DFT-r2SCAN gives a Zn atom (neighbours O at 1.90, 1.91, 1.99 and 2.03 Å; nearest metal Zn at 2.86 Å; 4.37 Å from the defect) at an O vacancy holding two H (charge +1; as two H on metals; the missing O was bonded to 3 In and 1 Zn; nearest metals Zn at 1.7 Å, In at 2.3 Å, In at 2.3 Å, In at 2.5 Å and Zn at 3.0 Å) in amorphous form of InGaZnO4 (remark: a learned potential made the glass; the structure isn't a minimum in HSE06; the isotropic part lacks core polarization; this form is never the stable one in HSE06) a ⁶⁷Zn isotropic hyperfine parameter A_iso of 6.5 MHz, a smallest-magnitude principal component of the zinc-67 hyperfine interaction of 5.3 MHz, a principal value of A(⁶⁷Zn) with the second-largest magnitude of 5.7 MHz and a zinc-67 principal hyperfine parameter A of largest magnitude of 8.3 MHz.